4H-SiC, defect pair of C-site B and Si-site Mg (BC–MgSi), 4H polytype, charge -1, on the C site with 4 Si at 1.89 Å and the Si site with 4 C at 1.89 to 1.90 Å, atom: Mg with 3 C at 2.05 to 2.06 Å and 1 B at 2.31 Å, part of the defect; PBEsol ΔSCF on r2SCAN geometries (remark: such values missed their lab check, which had only other elements; the frozen core may make Mg's shifts 10 to 20% too large); ΔEB(Mg 2p) relative to Mg_Si (q = -2) 1.07 eV